Computed values

## Ru<sub>2</sub>Al<sub>2</sub>Ni in P4/m
r2SCAN+rVV10 results
computed band-gap energy: 0.0 eV

## Ta2Nb2CN3 in P-3m1, (11-20) surface, 6.1 Å film
hybrid DFT (HSE06) results
computed band-gap energy: 0.0 eV

## CrTl<sub>2</sub>AgCl<sub>6</sub> in C2/m, (010) facet, d<sub>slab</sub> = 10.3 Å
hybrid DFT (HSE06) results
computed band-gap energy: 3.0 eV

## Sc2Pd2Ge in C2/c, (100) surface, 8.5 Å film
hybrid DFT (HSE06) results
computed band-gap energy: 0.0 eV

## Ca<sub>4</sub>O<sub>3</sub>F<sub>2</sub> in C2/m
hybrid DFT (HSE06) results
computed band-gap energy: 5.6 eV

## Sn<sub>3</sub>Au<sub>3</sub>Ca in P2<sub>1</sub>/m, (010) facet, d<sub>slab</sub> = 4.7 Å
hybrid DFT (HSE06) results
computed band-gap energy: 0.0 eV

## Sc<sub>8</sub>P<sub>4</sub>SeS<sub>3</sub> in Fmm2
HSEsol results
computed band-gap energy: 0.0 eV

## RhV, (001) surface slab, around 13 Å in thickness, indices relative to the ordered structure's axes
v2-sregTM results
computed band-gap energy: 0.0 eV

## MnLaSbO<sub>6</sub> in P312
DFT (PBEsol) results
computed band-gap energy: 1.5 eV

## FeCr<sub>4</sub> in C2/m
DFT (PBEsol) results
computed band-gap energy: 0.0 eV

## Fe3Ga2 in R-3m, (11-20) surface, 8.1 Å film
hybrid DFT (HSE06) results
computed band-gap energy: 0.0 eV

## Pd<sub>2</sub>Pt<sub>8</sub>Rh in C2/m, (100) facet, d<sub>slab</sub> = 20.3 Å
HSE12s results
computed band-gap energy: 0.0 eV

## NiMg<sub>2</sub>Si in P6<sub>3</sub>/mmc, (11-20) facet, d<sub>slab</sub> = 6.1 Å
HISS results
computed band-gap energy: 0.0 eV

## CdSiP<sub>2</sub> (cadmium silicon phosphide) in I-42d
DD-RSH-CAM results
computed band-gap energy: 2.0 eV
expt.: band gap 2.2 eV (chalcopyrite, 298 K)

## TaTi<sub>5</sub>N<sub>6</sub> in C2/m, (010) facet, d<sub>slab</sub> = 9.0 Å
hybrid DFT (HSE06) results
computed band-gap energy: 0.0 eV

## Ga<sub>4</sub>CuIr<sub>2</sub>Sr in R-3m
hybrid DFT (HSE06) results
computed band-gap energy: 0.0 eV

## CoIr<sub>2</sub>Sc<sub>3</sub> in Cmmm, (010) facet, d<sub>slab</sub> = 13.4 Å
PBEsol+DMFT results
computed band-gap energy: 0.0 eV

## GeSnSTe in Cm
DFT (LDA) results
remark: doubtful: the result may have an error that comes from the set-up or the analysis
computed band-gap energy: 0.2 eV

## ZrHf<sub>3</sub>S<sub>8</sub> in R-3m, two-dimensional (2D) nanosheet, number of layers: 2
HSE06+D3 results
computed band-gap energy: 1.9 eV

## PtBa<sub>4</sub>P in C2/c, (001) facet, d<sub>slab</sub> = 9.5 Å
DFT (PBEsol) results
computed band-gap energy: 0.0 eV

## UCu2P2 in P-3m1, (11-20) surface, 3.8 Å film
DFT (LDA) results
computed band-gap energy: 0.0 eV

## Ti<sub>5</sub>Sb in Cmmm
DFT (LDA) results
computed band-gap energy: 0.0 eV

## RhTiAs in F-43m, (110) facet, d<sub>slab</sub> = 10.3 Å
SCAN+rVV10 results
remark: doubtful: the gap is so narrow that the bands may be crossed or inverted
computed band-gap energy: 0.1 eV

## Au<sub>2</sub>InSb in R-3m, (11-20) facet, d<sub>slab</sub> = 8.3 Å
hybrid DFT (HSE06) results
computed band-gap energy: 0.0 eV